First-principles data

formula, system, theory, remark, result
Si₃H₈* scission to SiH₃SiHSiH₃* + H* on Si-terminated CoSi₂ (111) precovered by 4.0 C5H5 (Cp) nm⁻², slab cell with a surface area of 1.49 nm², rev-vdW-DF2, "the layer has a lower arrangement that the search missed; the barrier may be too high, as the path starts above the reactants' lowest state", "Si-H bond length in the transition state (breaking bond) 1.91 angstrom; absolute value of the transition-state imaginary frequency, frozen slab 968 cm⁻¹; Bader charge on the adsorbate in the transition state (net) -0.35 e; E_ZPE(TS) − E_ZPE(IS) -0.07 eV"
surface step Si₃H₈* + F* → SiH₃SiH₂SiH₂* + HF* on the Si-terminated NbSi₂(10-12) surface carrying 16.3 preadsorbed F per nm², slab cell with a surface area of 1.53 nm², rev-vdW-DF2, the layer has a lower arrangement that the search missed; the surface itself rearranges; the layer rearranges into a lower form than its reference; may include a further rebuilding of the surface, "Si-H bond length in the transition state (breaking bond) 1.96 angstrom; H-F bond length in the transition state (forming bond) 1.15 angstrom; absolute value of the transition-state imaginary frequency, frozen slab 468 cm⁻¹; Bader charge on the adsorbate in the transition state (net) -0.05 e; E_ZPE(TS) − E_ZPE(IS) -0.07 eV"
SiH₄(ads) → SiH₃(ads) + H(ads) on Mo(321) at a F precoverage of 10.8 nm⁻², slab cell with a surface area of 1.11 nm², rev-vdW-DF2, "the saddle has no imaginary mode on a rigid slab; the layer rearranges into a higher form than its reference, and a lower one may exist", Si-H bond length in the transition state (breaking bond) 2.01 angstrom; Bader charge on the adsorbate in the transition state (net) -0.52 e; E_ZPE(TS) − E_ZPE(IS) -0.02 eV